Crystal & Theory & Remark & Result \\
\hline
sodium adatom on tungsten (100) & transition-state theory on RPBE with r2SCAN+rVV10's prefactor & the same calculation in r2SCAN+rVV10 missed its lab check on barriers & hopping rate per path in the second easiest direction at 25 °C 7.3e+09 s⁻¹; hopping rate per path in the second easiest direction at 100 °C 2.3e+10 s⁻¹; hopping rate per path in the second easiest direction at 250 °C 8.3e+10 s⁻¹ \\
single Co atom adsorbed on Cu(110) at a biaxial strain of −1.5% & transition-state theory on PBEsol with r2SCAN+rVV10's prefactor & not checked against measurements & hopping rate per path in the second easiest direction at 25 °C 1.3e-16 s⁻¹; hopping rate per path in the second easiest direction at 100 °C 7.1e-11 s⁻¹; hopping rate per path in the second easiest direction at 250 °C 0.00025 s⁻¹; hopping rate per path in the second easiest direction at 400 °C 1.0 s⁻¹ \\